## cubic LaSc3S4 in Pm-3m
r²SCAN results
density of states within about 0.4 eV of the Fermi level: 0.623 states/eV per atom
highest zone-centre vibration of the computed cell: 376.2 cm⁻¹
energy of mixing from ScS and LaS in the Fm-3m structure: 164.0 meV/atom

## tetragonal Ta2NbW3 in P4/mmm
r²SCAN results
density of states within about 0.4 eV of the Fermi level: 0.730 states/eV per atom
highest zone-centre vibration of the computed cell: 245.8 cm⁻¹